Simulation summary

a-InZnO (In:Zn = 1:3), Zn atom (neighbours O at 1.94, 1.98 and 2.00 Å; H at 1.64 Å; nearest metal Zn at 2.74 Å; 1.64 Å from the defect) at an O vacancy holding one H (charge -1; as H on metal; the missing O was bonded to 2 In and 2 Zn; nearest metals Zn at 1.9 Å, In at 1.9 Å, Zn at 2.1 Å, In at 2.4 Å and Zn at 2.7 Å) by HSE06 ΔSCF on r2SCAN geometries (remark: not checked against measurements; a learned potential made the glass; it may ionize in a larger cell; metals trap two of the electrons, and in HSE06 such forms are almost never as stable as charge +1; without the cell's charged background, about 0.2 eV higher per unit of positive charge) => Zn 2p chemical shift in binding energy, referenced to the average of all Zn sites in the defect-free film -0.26 eV
amorphous oxide with a metal composition of In:Ga:Zn = 2:3:1, O atom (neighbours In at 2.05 Å (which has 4 O), In at 2.08 Å (5 O), In at 2.11 Å (5 O)), defect-free, quenched sample 7, 1 eV broadening, energy scale calibrated to ZnO's measured peak by r2SCAN with half a core hole (remark: such values missed their lab check; a learned potential made the glass) => oxygen K-edge photoabsorption onset (defined by σ reaching 0.25 Mb) 531.10 eV, O K-edge XAS centroid (528–548 eV) 538.48 eV, energy position of peak 1 of 3 in the O K-edge X-ray absorption near-edge structure 532.9 eV, O K-edge absorption peak energy (2nd of 3 peaks) 536.7 eV, E_peak (O K-edge absorption, peak 3 of 3) 538.5 eV
F at the coincidence interface of Ru(0001) with bcc Ta(110), one solute atom per 0.76 nm², matched at 6:5 surface cells, rotated by 19.5°, Ta strained by 0.2% and -1.8% by r2SCAN (remark: not checked against measurements; an idealized interface, with no sites tried inside the Ta) => segregation energy at the most stable site, relative to a substitutional site in bulk Ru (negative = favorable segregation) -3.39 eV
acid ionization of [Bi(C₆H₅O₇)(H₂O)₄] to [Bi(C₆H₄O₇)(H₂O)₃]⁻ and H⁺ with loss of H₂O in aqueous solution, ligand, in any protonation state: citrate by ωB97M-V/C-PCM//B3LYP-D4 with no outer waters and a literature proton hydration energy (remark: the same calculation in ωB97M-V/SMD missed its lab check) => pK_a at 25 °C 7.1
ligand exchange reaction [Ru(C₂H₃N₃)(H₂O)₅]²⁺ + C₂H₃N₃ → [Ru(C₂H₃N₃)₂(H₂O)₄]²⁺ + H₂O in water, ligand, in any protonation state: 1,2,4-triazole by ωB97M-V/C-PCM//B3LYP-D4 with no outer waters (remark: the same calculation in ωB97M-V/SMD missed its lab check) => log₁₀ K_bind (25 °C) 7.7
fluorite CaF₂, Hᵢ center, net spin 1 μB at charge 0 and 0 μB at charge -1 by DD-r2SCAN + one-dimensional multiphonon theory with HSE06 coupling (remark: one charge is never the lowest (negative U); such values missed their lab check badly, and real capture can be far faster) => direct nonradiative multiphonon electron capture cross section at room temperature, initial charge state 0 6.9e-22 cm²
amorphous In-Ga-Zn oxide (In:Ga:Zn = 3:2:1), Zn atom (neighbours O at 1.95, 1.98, 2.16 and 2.28 Å; H at 1.77 Å; nearest metal In at 3.10 Å; 1.77 Å from the defect) at interstitial H (charge -1; as H on metal; nearest metals Zn at 1.8 Å, In at 1.8 Å, In at 2.7 Å, Zn at 3.3 Å and Zn at 3.3 Å) by r2SCAN (remark: such values missed their lab check; a learned potential made the glass; usually not the lowest form at this charge) => ⁶⁷Zn NMR quadrupolar coupling parameter C_Q -25.4 MHz, η (EFG) 0.56
amorphous silicon nitride with excess silicon and 13 at.% incorporated H (SiN:H, simulated as Si₅₂N₅₆H₁₆), one NH3 molecule, at one cell's bottleneck, in a ring of 10 Si and 6 N atoms, centred 1.33 Å from the nearest atom of the undisturbed glass, closest contact H to H 1.65 Å by r2SCAN+rVV10 (remark: the glass is a bond-switching model; for the intact gas, which may also react with the glass; a lower path may be missing) => site-to-site jump distance across the barrier 3.4 Å, Δr_max of the glass atoms (initial to final state of the jump) 1.5 Å, energy barrier for that single jump from its higher-energy side at coarser settings 1.40 eV, barrier height of that single hop above the lower of its two minima, at coarser numerical settings 1.59 eV